## Ta<sub>4</sub>GaAl (P4/mcc, tetragonal)
r²SCAN results
electrons per atom (filled shells, Ta 5d): 4.0
band centre from the Fermi level (filled shells, Ta 5d): -2.09 eV
electrons per atom (filled shells, Ga 4s): 1.0
band centre from the Fermi level (filled shells, Ga 4s): -7.67 eV
electrons per atom (filled shells, Ga 4p): 2.5
band centre from the Fermi level (filled shells, Ga 4p): -3.52 eV

## FeGeAsO (Pmc21)
r²SCAN results
electrons per atom (filled shells, As 4s): 1.7
band centre from the Fermi level (filled shells, As 4s): -10.88 eV
electrons per atom (filled shells, As 4p): 3.7
band centre from the Fermi level (filled shells, As 4p): -2.96 eV
electrons per atom (filled shells, O 2p): 5.0
band centre from the Fermi level (filled shells, O 2p): -5.25 eV

## Y<sub>2</sub>Rh<sub>2</sub>Ga (Immm, orthorhombic)
r²SCAN results
electrons per atom (filled shells, Y 4d): 1.9
band centre from the Fermi level (filled shells, Y 4d): -2.44 eV
electrons per atom (filled shells, Rh 4d): 8.4
band centre from the Fermi level (filled shells, Rh 4d): -2.57 eV
electrons per atom (filled shells, Ga 4s): 1.2
band centre from the Fermi level (filled shells, Ga 4s): -7.07 eV

## BaSr<sub>2</sub>CoF<sub>8</sub> (P2/m, monoclinic)
r²SCAN+U results
electrons per atom (filled shells, Ba 5p): 5.9
band centre from the valence band top (filled shells, Ba 5p): -9.98 eV
electrons per atom (filled shells, Co 3d): 7.1
band centre from the valence band top (filled shells, Co 3d): -1.97 eV
electrons per atom (filled shells, F 2p): 5.8
band centre from the valence band top (filled shells, F 2p): -2.77 eV

## Zr<sub>2</sub>FeRu<sub>5</sub>B<sub>2</sub> (P4/mbm, tetragonal)
r²SCAN results
electrons per atom (filled shells, Zr 4d): 2.9
band centre from the Fermi level (filled shells, Zr 4d): -2.76 eV
electrons per atom (filled shells, Fe 3d): 6.4
band centre from the Fermi level (filled shells, Fe 3d): -3.33 eV
electrons per atom (filled shells, Ru 4d): 7.3
band centre from the Fermi level (filled shells, Ru 4d): -2.67 eV

## Sc<sub>5</sub>Al<sub>2</sub>Sn (I4/mcm, tetragonal)
r²SCAN results
electrons per atom (filled shells, Sc 3d): 1.8
band centre from the Fermi level (filled shells, Sc 3d): -1.28 eV
electrons per atom (filled shells, Al 3p): 2.7
band centre from the Fermi level (filled shells, Al 3p): -1.86 eV
electrons per atom (filled shells, Sn 5s): 1.4
band centre from the Fermi level (filled shells, Sn 5s): -7.73 eV

## Y<sub>8</sub>CuIn<sub>3</sub> (P6<sub>3</sub>mc, hexagonal)
r²SCAN results
electrons per atom (filled shells, In 5p): 2.6
band centre from the Fermi level (filled shells, In 5p): -1.83 eV

## C<sub>10</sub>H<sub>9</sub>ClO<sub>2</sub> (P-1, triclinic)
r²SCAN+rVV10 results
electrons per atom (filled shells, C 2p): 2.7
band centre from the valence band top (filled shells, C 2p): -4.75 eV
electrons per atom (filled shells, H 1s): 0.6
band centre from the valence band top (filled shells, H 1s): -5.45 eV
electrons per atom (filled shells, O 2p): 4.6
band centre from the valence band top (filled shells, O 2p): -4.39 eV

## Ba<sub>2</sub>InNpS<sub>6</sub> (P2<sub>1</sub>/c, monoclinic)
r²SCAN+rVV10 results
electrons per atom (filled shells, Np 5f): 3.9
band centre from the valence band top (filled shells, Np 5f): -1.22 eV
electrons per atom (filled shells, S 3p): 4.8
band centre from the valence band top (filled shells, S 3p): -2.02 eV

## SrYZn2 (P4/mmm)
r²SCAN results
electrons per atom (filled shells, Y 4d): 2.6
band centre from the Fermi level (filled shells, Y 4d): -1.55 eV
electrons per atom (filled shells, Zn 3d): 10
band centre from the Fermi level (filled shells, Zn 3d): -7.27 eV

## Li4CuV5O15Cl (P4)
r²SCAN+U results
electrons per atom (filled shells, Cu 3d): 9.2
band centre from the valence band top (filled shells, Cu 3d): -3.68 eV
electrons per atom (filled shells, V 3d): 2.9
band centre from the valence band top (filled shells, V 3d): -3.83 eV
electrons per atom (filled shells, O 2p): 4.8
band centre from the valence band top (filled shells, O 2p): -2.86 eV

## C10H18CoN2O8 (P21/c)
r²SCAN+rVV10 results
electrons per atom (filled shells, N 2p): 2.9
band centre from the valence band top (filled shells, N 2p): -5.89 eV
electrons per atom (filled shells, H 1s): 0.6
band centre from the valence band top (filled shells, H 1s): -6.99 eV
electrons per atom (filled shells, Co 3d): 7.2
band centre from the valence band top (filled shells, Co 3d): -1.81 eV

## LaRh<sub>2</sub>Zn<sub>3</sub> (P6/mmm, hexagonal)
r²SCAN results
electrons per atom (filled shells, Zn 3d): 10
band centre from the Fermi level (filled shells, Zn 3d): -7.29 eV

## C<sub>28</sub>H<sub>32</sub>CdO<sub>9</sub> (C2, monoclinic)
r²SCAN+rVV10 results
electrons per atom (filled shells, Cd 4d): 10
band centre from the valence band top (filled shells, Cd 4d): -7.59 eV
electrons per atom (filled shells, H 1s): 0.6
band centre from the valence band top (filled shells, H 1s): -6.00 eV
electrons per atom (filled shells, C 2p): 2.8
band centre from the valence band top (filled shells, C 2p): -5.07 eV

## V<sub>3</sub>Mo<sub>3</sub>Ru (P2<sub>1</sub>/m, monoclinic)
r²SCAN results
electrons per atom (filled shells, V 3d): 3.9
band centre from the Fermi level (filled shells, V 3d): -1.97 eV
electrons per atom (filled shells, Mo 4d): 5.3
band centre from the Fermi level (filled shells, Mo 4d): -2.81 eV
electrons per atom (filled shells, Ru 4d): 7.2
band centre from the Fermi level (filled shells, Ru 4d): -3.37 eV

## Pr<sub>3</sub>Zn<sub>11</sub> (Immm, orthorhombic)
r²SCAN results
electrons per atom (filled shells, Pr 5d): 3.1
band centre from the Fermi level (filled shells, Pr 5d): -2.04 eV
electrons per atom (filled shells, Zn 3d): 10
band centre from the Fermi level (filled shells, Zn 3d): -7.42 eV

## K3NdP2S8 (P21/c)
r²SCAN+rVV10 results
electrons per atom (filled shells, K 3p): 6.0
band centre from the valence band top (filled shells, K 3p): -12.91 eV
electrons per atom (filled shells, Nd 5d): 1.8
electrons per atom (filled shells, P 3p): 2.8
electrons per atom (filled shells, S 3p): 4.7
band centre from the valence band top (filled shells, S 3p): -2.06 eV

## Rb<sub>3</sub>U<sub>2</sub>ZrSe<sub>6</sub> (C2/m, monoclinic)
r²SCAN+rVV10 results
electrons per atom (filled shells, Rb 4p): 6.0
band centre from the Fermi level (filled shells, Rb 4p): -12.61 eV
electrons per atom (filled shells, U 6d): 2.1
electrons per atom (filled shells, U 5f): 3.1
band centre from the Fermi level (filled shells, U 5f): -0.73 eV
electrons per atom (filled shells, Zr 4d): 2.7

## Pt<sub>9</sub>Sn<sub>2</sub>Sb (P4/mmm, tetragonal)
r²SCAN results
electrons per atom (filled shells, Sb 5s): 1.7
band centre from the Fermi level (filled shells, Sb 5s): -10.77 eV
electrons per atom (filled shells, Sb 5p): 3.0
band centre from the Fermi level (filled shells, Sb 5p): -6.28 eV

## Ag<sub>7</sub>In<sub>4</sub>Ga (C2/m, monoclinic)
r²SCAN results
electrons per atom (filled shells, Ga 4s): 1.4
band centre from the Fermi level (filled shells, Ga 4s): -6.37 eV
electrons per atom (filled shells, Ga 4p): 2.2
band centre from the Fermi level (filled shells, Ga 4p): -3.64 eV

## Eu3InO (Pm-3m)
r²SCAN+rVV10 results
electrons per atom (filled shells, Eu 5d): 1.4
band centre from the Fermi level (filled shells, Eu 5d): -2.14 eV
electrons per atom (filled shells, Eu 4f): 6.8
band centre from the Fermi level (filled shells, Eu 4f): -0.36 eV
electrons per atom (filled shells, In 5s): 1.1
band centre from the Fermi level (filled shells, In 5s): -5.10 eV

## Tl<sub>8</sub>HgS<sub>4</sub> (R-3m, rhombohedral)
r²SCAN+rVV10 results
electrons per atom (filled shells, Tl 6s): 1.8
band centre from the Fermi level (filled shells, Tl 6s): -5.47 eV
electrons per atom (filled shells, Tl 6p): 1.1
electrons per atom (filled shells, Hg 5d): 9.9
band centre from the Fermi level (filled shells, Hg 5d): -7.56 eV
electrons per atom (filled shells, S 3p): 4.6

## YNiRhSn (F-43m)
r²SCAN results
electrons per atom (filled shells, Sn 5s): 1.3
band centre from the Fermi level (filled shells, Sn 5s): -8.34 eV
electrons per atom (filled shells, Sn 5p): 2.9
band centre from the Fermi level (filled shells, Sn 5p): -3.47 eV

## Nb<sub>2</sub>Pd<sub>3</sub>Cu (P4/mmm, tetragonal)
r²SCAN results
electrons per atom (filled shells, Nb 4d): 4.2
band centre from the Fermi level (filled shells, Nb 4d): -2.27 eV
electrons per atom (filled shells, Pd 4d): 9.2
band centre from the Fermi level (filled shells, Pd 4d): -3.45 eV
electrons per atom (filled shells, Cu 3d): 9.8
band centre from the Fermi level (filled shells, Cu 3d): -2.18 eV

## Ti5In2Al (I4/mmm)
r²SCAN results
electrons per atom (filled shells, Al 3p): 2.6
band centre from the Fermi level (filled shells, Al 3p): -2.40 eV

## LaYSe2 (R-3m)
r²SCAN+rVV10 results
electrons per atom (filled shells, La 5d): 2.2
electrons per atom (filled shells, La 4f): 0.2
band centre from the Fermi level (filled shells, La 4f): -2.20 eV
electrons per atom (filled shells, Y 4d): 2.1
electrons per atom (filled shells, Se 4p): 4.5
band centre from the Fermi level (filled shells, Se 4p): -4.85 eV

## HfNiSi2 (Immm)
r²SCAN results
electrons per atom (filled shells, Hf 5d): 3.4
band centre from the Fermi level (filled shells, Hf 5d): -3.03 eV
electrons per atom (filled shells, Ni 3d): 8.9
band centre from the Fermi level (filled shells, Ni 3d): -2.73 eV
electrons per atom (filled shells, Si 3p): 2.9
band centre from the Fermi level (filled shells, Si 3p): -4.29 eV

## Ca2NaRbCl6 (R3)
r²SCAN+rVV10 results
electrons per atom (filled shells, Rb 4p): 6.0
band centre from the valence band top (filled shells, Rb 4p): -8.20 eV
electrons per atom (filled shells, Cl 3p): 5.8
band centre from the valence band top (filled shells, Cl 3p): -0.92 eV

## Zn<sub>13</sub>Al<sub>3</sub> (Amm2, orthorhombic)
r²SCAN results
electrons per atom (filled shells, Zn 3d): 10
band centre from the Fermi level (filled shells, Zn 3d): -8.08 eV
electrons per atom (filled shells, Al 3p): 3.0
band centre from the Fermi level (filled shells, Al 3p): -4.68 eV

## Bi<sub>2</sub>CdF<sub>12</sub> (P-1, triclinic)
r²SCAN+rVV10 results
electrons per atom (filled shells, F 2p): 5.6
band centre from the valence band top (filled shells, F 2p): -1.22 eV

## In<sub>2</sub>Sn<sub>3</sub>S<sub>7</sub> (P2<sub>1</sub>/m, monoclinic)
r²SCAN results
electrons per atom (filled shells, In 5s): 0.9
band centre from the valence band top (filled shells, In 5s): -6.44 eV
electrons per atom (filled shells, In 5p): 1.5
electrons per atom (filled shells, Sn 5s): 1.6
band centre from the valence band top (filled shells, Sn 5s): -6.12 eV
electrons per atom (filled shells, Sn 5p): 1.7

## Na<sub>2</sub>BiAuCl<sub>6</sub> (P1, triclinic)
r²SCAN+rVV10 results
electrons per atom (filled shells, Bi 6s): 2.0
band centre from the valence band top (filled shells, Bi 6s): -9.35 eV
electrons per atom (filled shells, Bi 6p): 1.8
electrons per atom (filled shells, Au 5d): 9.6
band centre from the valence band top (filled shells, Au 5d): -1.58 eV
electrons per atom (filled shells, Cl 3p): 5.5